F-Ge(100) surface (2×1, 1 F on each dimer atom), etch step (*Ge)2(*GeF)GeF + F2(g) → (*Ge)2GeF2 + *GeF2 (F2 breaking the Ge-Ge dimer bond), periodic slab with a lateral area of 1.28 nm² by r2SCAN+rVV10 => ZPE correction to the reaction energy (separated reactants → product) 0.06 eV
otherwise clean Si(001)-2×1, strained by +1.5% in its plane, reaction Cl* + H* → HCl(g) (recombinative desorption) at neighbouring atoms of two dimers in one row (Si-Cl and Si-H), 2.44 nm² cell by r2SCAN+rVV10 => change in the reaction energy on including ZPE, with the products fully separated -0.08 eV